Computed values

inverse perovskite InTi3N, +2% biaxial strain parallel to (001) by SOGGA -> volume 14.4 Å³/atom
GaAu3Mn [P21/m, No. 11] by r2SCAN -> net moment 0.87 μB/atom
Mo2WO8 [P-3m1, No. 164] by rev-vdW-DF2 -> reflectance at 589 nm 17.91 %, refractive index at 589 nm 1.055, extinction coefficient at 589 nm 0.958, refractive index at 193 nm 1.735, extinction coefficient at 193 nm 1.019
Ti3PtS8 [R-3m], at 4.5 GPa by r²SCAN+D3(BJ) -> lattice constant a 6.669 Å, lattice constant c 16.74 Å, density 4.598 g/cm³, mean distance to the nearest neighbour 2.388 Å, shortest distance from Pt to its first shell of neighbours 2.390 Å, longest distance from Pt to its first shell of neighbours 2.390 Å
CuAu-ordered Ga2PAs [P-4m2], -2% biaxial strain in the (001) plane by WC -> volume 21.3 Å³/atom
PdRuV6 [Pm-3, No. 200] by MACE-MPA-0 (machine-learned potential) -> bulk modulus 186 GPa
InCo2 [P63/mmc, No. 194] by optB88-vdW (remark: doubtful: it includes the strain energy of another functional's geometry) -> energy of formation 0.40 eV/atom
Hf2Ba3S7 [I4/mmm, No. 139] by PET-OMat-S (machine-learned potential) -> shear modulus (Hill average) 32.88 GPa, Young's modulus (Hill average) 83.85 GPa, elastic constant C11 127.7 GPa, elastic constant C12 28.69 GPa, elastic constant C13 33.65 GPa, elastic constant C33 112.3 GPa
CdCs2ZnF6 [P4/mmm, No. 123], under 3 GPa by vdW-DF-cx -> calculated band gap 3.61 eV
CdAg2SiS3Te [Cm, No. 8], +2.4% biaxial strain parallel to (001) by HSE06 -> longest distance from Te to its first shell of neighbours 2.830 Å, strain normal to the (001) plane -3.123 %
FeYC2 [P4/nmm, No. 129] by HSE06 -> net moment 0.39 μB/atom
NaTlZn2P2 [P-3m1] by r2SCAN -> hole mass (harmonic mean over directions) 0.229 m_e, shear modulus (Hill average) 29.66 GPa, Young's modulus (Hill average) 73.62 GPa, elastic constant C11 141.3 GPa, elastic constant C12 45.85 GPa